DFT results

compound, symmetry, case, theory, remark, energy of formation [eV]
cubic LaAg5, No. 216, "neutral V_La defect, La-rich case, periodic cell with 24 atoms", HSE06 hybrid DFT, doubtful: it includes the strain energy of another functional's geometry, 3.02
Nb2PtSi2, C2/m, "neutral Si vacancy (next to 7 Nb, 1 Pt and 1 Si), 30-atom cell, from the pure elements", HSE06 hybrid DFT, doubtful: it includes the strain energy of another functional's geometry, 2.39
tetragonal Ta4WRu3, No. 139, "neutral V_W defect, relative to the pure elements, supercell of 32 atoms", DFT-LDA, doubtful: it includes the strain energy of another functional's geometry, 2.43
Ta4Al3, P6/mmm, "neutral Ta-on-Al antisite, 28-atom cell, Al-rich", r2SCAN+SOC, doubtful: it includes the strain energy of another functional's geometry, 1.20
orthorhombic Ba3Ti2SnO9, No. 35, "neutral Ba_Ti defect, relative to the pure elements, supercell of 30 atoms", SOGGA, doubtful: it includes the strain energy of another functional's geometry, 7.91
tetragonal Mg2Sc3Ag, No. 123, "neutral H_i defect, relative to the pure elements, supercell of 24 atoms", optB88-vdW, doubtful: it includes the strain energy of another functional's geometry, -0.38
tetragonal Ti2MnPd9, No. 123, "neutral B_i defect, relative to the pure elements, supercell of 48 atoms", PET-OMat-S (machine-learned potential), -, 0.04
Sc2WBiO8, Cmmm, "neutral Sc vacancy, 24-atom cell, from the pure elements", optB88-vdW, doubtful: it includes the strain energy of another functional's geometry, 13.33
tetragonal Ba2Pd4Zn3Ga, No. 115, "neutral Zn_Pd defect (site 3 of 3), relative to the pure elements, supercell of 30 atoms", HSE06 hybrid DFT, doubtful: it includes the strain energy of another functional's geometry, 1.38
trigonal ScPbIO6, No. 149, "neutral Sc_i defect, relative to the pure elements, supercell of 27 atoms", HSE06 hybrid DFT, doubtful: it includes the strain energy of another functional's geometry, -4.84
tetragonal TaPd5Zn4, No. 123, "neutral V_Ta defect, relative to the pure elements, supercell of 40 atoms", PET-MAD-S 1.6 (machine-learned potential), -, 1.68
Fe2NiGa, P4/mmm, "neutral Ga-on-Fe antisite, 32-atom cell, from the pure elements", GAM, doubtful: it includes the strain energy of another functional's geometry, -0.23